Computed values

La2O3 (P-3m1, trigonal), lattice parameters set to Pu2O3 values | r²SCAN | shear modulus (Hill average): 62.86 GPa | Young's modulus (Hill average): 169.4 GPa | elastic constant C11: 306.4 GPa | elastic constant C12: 198.4 GPa | elastic constant C13: 148.3 GPa
Y3ScO6 (R-3, rhombohedral) | MACE-MPA-0 (machine-learned potential) | shear modulus (Hill average): 63.37 GPa | Young's modulus (Hill average): 165.2 GPa | elastic constant C11: 239.1 GPa | elastic constant C12: 86.65 GPa | elastic constant C13: 106.1 GPa | elastic constant C33: 187.5 GPa
Ga4C3 (R-3m), on the lattice of Al4C3 | GGA-PBEsol | shear modulus (Hill average): 115.8 GPa | Young's modulus (Hill average): 290.8 GPa | elastic constant C11: 367.4 GPa | elastic constant C12: 142.2 GPa | elastic constant C13: 94.15 GPa
MgCd3S3Se (Fmm2, orthorhombic) | MACE-MPA-0 (machine-learned potential) | shear modulus (Hill average): 31.80 GPa | Young's modulus (Hill average): 82.57 GPa | highest zone-centre vibration of the computed cell: 263.2 cm⁻¹ | energy relative to the Pmmm order: -3.762 meV/atom | Poisson's ratio (Hill average): 0.298 | longitudinal speed of sound in a polycrystal: 4.557 km/s
NbMn4Co (F-43m, cubic) | PET-OMat-S (machine-learned potential) | shear modulus (Hill average): 75.86 GPa | Young's modulus (Hill average): 204.0 GPa | elastic constant C11: 317.8 GPa | elastic constant C12: 169.5 GPa | elastic constant C44: 77.04 GPa | Poisson's ratio (Hill average): 0.345
CoPS (Pca21) | PET-OMat-S (machine-learned potential) | shear modulus (Hill average): 112.2 GPa | Young's modulus (Hill average): 269.6 GPa | Poisson's ratio (Hill average): 0.202 | longitudinal speed of sound in a polycrystal: 7.663 km/s | transverse speed of sound in a polycrystal: 4.685 km/s | elastic Debye temperature: 651.6 K
Cr3Pt5 (P4/mmm), on the lattice of V3Pt5 | PET-OMat-S (machine-learned potential) | shear modulus (Hill average): 82.32 GPa | Young's modulus (Hill average): 211.8 GPa | elastic constant C11: 328.1 GPa | elastic constant C12: 36.17 GPa | elastic constant C13: 125.8 GPa | elastic constant C33: 254.9 GPa
Rb2Ag2HfSe4 (C222, orthorhombic) | GGA-PBEsol | shear modulus (Hill average): 12.47 GPa | Young's modulus (Hill average): 32.00 GPa | Poisson's ratio (Hill average): 0.283 | longitudinal speed of sound in a polycrystal: 2.707 km/s | transverse speed of sound in a polycrystal: 1.488 km/s
Ag2ZnSiTe4 (I-4, tetragonal), lattice parameters set to Na2ZnSiTe4 values | PET-OMat-S+D3(BJ) (machine-learned potential) | shear modulus (Hill average): 7.35 GPa | Young's modulus (Hill average): 19.81 GPa | elastic constant C11: 50.00 GPa | elastic constant C12: 12.26 GPa | elastic constant C13: 14.69 GPa | elastic constant C33: 23.80 GPa
Ti3WAl2 (P4/mmm) | PET-OMat-S (machine-learned potential) | shear modulus (Hill average): 59.48 GPa | Young's modulus (Hill average): 154.3 GPa | elastic constant C11: 179.1 GPa | elastic constant C12: 125.5 GPa | elastic constant C13: 94.59 GPa | elastic constant C33: 162.3 GPa
Gd3TiO (P-4m2), on the lattice of Gd3ZrO | MACE-MPA-0 (machine-learned potential) | shear modulus (Hill average): 33.50 GPa | Young's modulus (Hill average): 85.35 GPa | Poisson's ratio (Hill average): 0.274 | longitudinal speed of sound in a polycrystal: 3.753 km/s | transverse speed of sound in a polycrystal: 2.095 km/s | elastic Debye temperature: 243.1 K
CrFe5Pd (R3m, rhombohedral) | SevenNet-l3i5 (machine-learned potential) | shear modulus (Hill average): 51.07 GPa | Young's modulus (Hill average): 141.6 GPa | elastic constant C11: 249.1 GPa | elastic constant C12: 146.3 GPa | elastic constant C13: 178.9 GPa | elastic constant C33: 454.4 GPa
Hg2Al3GaTe8 (C2) | PET-OMAD-S (machine-learned potential) | shear modulus (Hill average): 17.25 GPa | Young's modulus (Hill average): 43.11 GPa | Poisson's ratio (Hill average): 0.249 | longitudinal speed of sound in a polycrystal: 2.956 km/s | transverse speed of sound in a polycrystal: 1.708 km/s | elastic Debye temperature: 178.7 K
MgPt5Sn (P4/mmm) | PET-OMat-S (machine-learned potential) | shear modulus (Hill average): 60.86 GPa | Young's modulus (Hill average): 162.1 GPa | elastic constant C11: 216.2 GPa | elastic constant C12: 136.6 GPa | elastic constant C13: 129.7 GPa | elastic constant C33: 218.0 GPa
ScPt5In2 (I4/mmm, tetragonal) | PET-OMat-S (machine-learned potential) | shear modulus (Hill average): 62.99 GPa | Young's modulus (Hill average): 168.0 GPa | elastic constant C11: 230.1 GPa | elastic constant C12: 126.2 GPa | elastic constant C13: 142.8 GPa | elastic constant C33: 231.2 GPa
NiTiO3 (Pnma, orthorhombic) | rigid-ion Morse (force field) | shear modulus (Hill average): 104.4 GPa | Young's modulus (Hill average): 264.6 GPa | Poisson's ratio (Hill average): 0.267 | longitudinal speed of sound in a polycrystal: 7.981 km/s | transverse speed of sound in a polycrystal: 4.502 km/s | elastic Debye temperature: 693.0 K
CdSc4P4Se (R3m, rhombohedral) | PET-MAD-S 1.6 (machine-learned potential) | shear modulus (Hill average): 13.01 GPa | Young's modulus (Hill average): 36.63 GPa | elastic constant C11: 85.71 GPa | elastic constant C12: 58.26 GPa | elastic constant C13: 52.93 GPa | elastic constant C33: 91.92 GPa
Hf2NbNi4Ge4 (Immm) | MACE-MPA-0 (machine-learned potential) | shear modulus (Hill average): 86.76 GPa | Young's modulus (Hill average): 223.2 GPa | Poisson's ratio (Hill average): 0.286 | longitudinal speed of sound in a polycrystal: 5.383 km/s | transverse speed of sound in a polycrystal: 2.946 km/s | elastic Debye temperature: 399.0 K
C14H14N4Se4 (P-1, triclinic) | rVV10 | shear modulus (Hill average): 5.15 GPa | Young's modulus (Hill average): 14.01 GPa | Poisson's ratio (Hill average): 0.361
Li2Tl2SiS6 (Cc, monoclinic) | SevenNet-0 (machine-learned potential) | shear modulus (Hill average): 9.83 GPa | Young's modulus (Hill average): 25.47 GPa | Poisson's ratio (Hill average): 0.295 | longitudinal speed of sound in a polycrystal: 2.874 km/s | transverse speed of sound in a polycrystal: 1.549 km/s | elastic Debye temperature: 179.3 K
K2Na3Br5 (C2/m, monoclinic) | PET-MAD-S 1.6+D3(BJ) (machine-learned potential) | shear modulus (Hill average): 10.60 GPa | Young's modulus (Hill average): 26.87 GPa | Poisson's ratio (Hill average): 0.267 | longitudinal speed of sound in a polycrystal: 3.313 km/s | transverse speed of sound in a polycrystal: 1.868 km/s | elastic Debye temperature: 199.4 K
Ti5Cu3Pt2 (P3m1, trigonal) | EAM (force field) | shear modulus (Hill average): 37.82 GPa | Young's modulus (Hill average): 102.9 GPa | elastic constant C11: 180.0 GPa | elastic constant C12: 117.9 GPa | elastic constant C13: 77.71 GPa | elastic constant C33: 200.2 GPa
Hg3MgSTe3 (R3m, rhombohedral) | r²SCAN | shear modulus (Hill average): 12.62 GPa | Young's modulus (Hill average): 34.40 GPa | elastic constant C11: 63.90 GPa | elastic constant C12: 33.59 GPa | elastic constant C13: 28.46 GPa | elastic constant C33: 68.02 GPa
Y4CSn2 (I4/mmm, tetragonal) | SevenNet-l3i5 (machine-learned potential) | shear modulus (Hill average): 24.15 GPa | Young's modulus (Hill average): 64.44 GPa | elastic constant C11: 118.1 GPa | elastic constant C12: 28.75 GPa | elastic constant C13: 38.37 GPa | elastic constant C33: 139.7 GPa